orthorhombic Ir2RuTiO8 in Imm2, #44; r2SCAN+D3(BJ); D(E) averaged from about 0.4 eV below to about 0.4 eV above E_F 0.448 states/eV per atom; excess enthalpy over a mechanical mixture of I41md RuIrO4 and I41md TiIrO4 18.25 meV per atom
hexagonal ZnY4N3 in P6_3/mmc, #194, neutral N interstitial (N_i), 48 atoms/cell; GGA-PBEsol; D(E) averaged from about 0.4 eV below to about 0.4 eV above E_F 0.389 states/eV per atom
rhombohedral Sn4Ti6Zr in R-3m, #166; WC; D(E) averaged from about 0.4 eV below to about 0.4 eV above E_F 1.066 states/eV per atom
cubic GaPtMo6 in Pm-3, #200, neutral Mo-on-Ga antisite (MoGa), 32 atoms/cell; HSE; D(E) averaged from about 0.4 eV below to about 0.4 eV above E_F 0.540 states/eV per atom
Au5Ag4In3 in Cm; v2-sregTM (remark: doubtful); D(E) averaged from about 0.4 eV below to about 0.4 eV above E_F 0.265 states/eV per atom
Hf3Zn3N in Fd-3m, Ag substituting for Zn (6-fold site), 1 in 12; r2SCAN+D3(BJ); D(E) averaged from about 0.4 eV below to about 0.4 eV above E_F 0.555 states/eV per atom
orthorhombic AgAu4Ba2Si3 in C222, #21, As-on-Si substitution (AsSi) (5-fold site), 1/9 substitution; HSE; D(E) averaged from about 0.4 eV below to about 0.4 eV above E_F 0.301 states/eV per atom
trigonal WH in P-3m1, #164; HSE12s; D(E) averaged from about 0.4 eV below to about 0.4 eV above E_F 0.299 states/eV per atom
tetragonal TaTi2Sb in P4_2/mmc, #131, neutral Ta-on-Sb antisite (TaSb), 32 atoms/cell; GGA-PBEsol; D(E) averaged from about 0.4 eV below to about 0.4 eV above E_F 1.196 states/eV per atom
triclinic AuTa2 in P-1, #2; r²SCAN; D(E) averaged from about 0.4 eV below to about 0.4 eV above E_F 0.744 states/eV per atom
orthorhombic HfSc2S4 in Cmmm, #65; r²SCAN; D(E) averaged from about 0.4 eV below to about 0.4 eV above E_F 0.421 states/eV per atom
tetragonal Mo2V5Ti in I4/mmm, #139; r²SCAN; D(E) averaged from about 0.4 eV below to about 0.4 eV above E_F 1.389 states/eV per atom